Calculated properties

A neutral Ba vacancy in Ba2Ag6As5 (I4/mmm) (26-atom cell, from the pure elements) was studied in OFR2 (remark: doubtful: it includes the strain energy of another functional's geometry), where its ΔE_f equals 3.83 eV. The (11-20) surface of rhombohedral TiPd4Al3 intermetallic (#166) (8.7 Å thick layer) was studied in r2SCAN+SOC (remark: doubtful: it includes the strain energy of another functional's geometry), where its specific surface energy equals 1.42 J/m2. NbVP (P31m) was studied in r2SCAN, where its a equals 6.568 Å and its c equals 3.344 Å. Within PBEsol, Cd2SnO4 (C2/m) is found to have an a of 11.04 Å, a length of lattice vector b of 3.282 Å and a c of 5.708 Å.